Computed values

amorphous HfO2 with 6.7 OH/nm², HfCl4 adsorbed on a full inhibitor layer of FC6H4NH2 (bound by FC6H4NH2 + OH* → C6H5NF* + H2O; 3.3 per nm²), less one molecule per cell,, 1.19 nm² supercell, gas pressure 10 Pa by transition-state theory on rev-vdW-DF2//r2SCAN+rVV10 (remark: not checked against measurements; one patch of a glass that a learned potential made; with estimated vibrations) => log10 of the equilibrium fractional coverage by the intact molecule, ignoring reactions (250 °C) 0.0